ScPd4As2 [P42/mnm], P substituting for As, 1 in 8 by DFT-PBEsol → substitution energy -0.57 eV
Zr2V3Cr [R-3m], Nb-for-vanadium substitution, sublattice concentration 1/12 by mBEEF (remark: doubtful: it includes the strain energy of another functional's geometry) → substitution energy 0.13 eV
Ni6AuIn3Sn2 [Pmm2], Ga-for-Sn substitution (site 1 of 2), sublattice concentration 1/4 by DFT-PBEsol → substitution energy 0.00 eV
IrCuAl2 [Cmme], Sb substituting for Ir, 1 in 8 by DFT-r2SCAN (remark: doubtful: two programs disagree under PBEsol) → substitution energy 6.67 eV
Ta3N5 (tantalum(V) nitride) [Cmcm], Re-for-Ta substitution (site 2 of 2), sublattice concentration 1/18 by vdW-DF2 (remark: doubtful: it includes the strain energy of another functional's geometry) → substitution energy 4.42 eV
C54 RuAl2, Pb-for-Al substitution, sublattice concentration 1/32 by DFT-PBEsol → substitution energy 3.24 eV
CaTi2O4 [Cmcm], Bi substituting for Ca, 1 in 6 by DFT-r2SCAN → substitution energy 7.06 eV
ordered Mg0.25Cd0.25Zn0.5O [Cmmm], F-for-O substitution (next to 2 Cd, 2 Mg and 2 Zn), sublattice concentration 1/16 by DFT-HSE06 (remark: doubtful: it includes the strain energy of another functional's geometry) → substitution energy 0.18 eV
Sr3V2O8 (strontium orthovanadate) [R-3m], P-for-vanadium substitution, sublattice concentration 1/8 by DFT-r2SCAN → substitution energy -0.16 eV
ordered Sn0.2Si0.8C [P3m1], Sb-for-Si substitution (site 1 of 4), sublattice concentration 1/16 by mBEEF (remark: doubtful: it includes the strain energy of another functional's geometry) → substitution energy 4.39 eV
Sc2MnPd9 [P4/mmm], Hf-for-Sc substitution, sublattice concentration 1/4 by PET-OMat-S (machine-learned potential) → substitution energy -0.31 eV
Ag5PO4Se [P4/nmm], Sn substituting for P, 1 in 4 by r2SCAN+D3(BJ)-ATM → substitution energy 5.66 eV
ordered Cd0.8Zn0.2Se0.4Te0.6 [C2], Sb-for-Te substitution (site 3 of 3), sublattice concentration 1/9 by DFT-PBEsol → substitution energy 1.55 eV
MgAg2GeS4 [I-4], Se-for-S substitution, sublattice concentration 1/16 by DFT-r2SCAN → substitution energy 0.28 eV
Al3B2As5 [I-4m2], Ga substituting for B, 1 in 10 by DFT-r2SCAN → substitution energy -1.49 eV
hexagonal InGaO3 [P63/mmc], Rh-for-In substitution, sublattice concentration 1/6 by DFT-HSE06 → substitution energy 1.71 eV